Calculated properties

With PET-OMat-S (machine-learned potential), we obtain for Nb₁₅In [Pm-3m, #221] a mean atomic volume of 18.5 Å^3/atom. Calculations on PbTi₂SnO₆ [Amm2, #38] with r2SCAN yield a formation enthalpy of -2.55 eV/atom.